Simulation summary

With DFT (r2SCAN), we obtain for Ca$_{3}$LaNi$_{2}$ [C2/m] a shear modulus of 13 GPa and a Young's modulus E of 34 GPa.
With DFT (r2SCAN), we obtain for La$_{3}$ZnO$_{6}$ [Cmc2$_{1}$] a shear modulus of 37 GPa and a Young's modulus E of 99 GPa.
With DFT (r2SCAN), we obtain for ZrZn [Pm-3m] a shear modulus of 53 GPa and a Young's modulus E of 138 GPa.
Calculations on Ca$_{2}$In$_{2}$Se$_{5}$ [P$\bar{3}$m1] with r²SCAN+rVV10 yield a shear modulus of 15 GPa and a Young's modulus E of 39 GPa.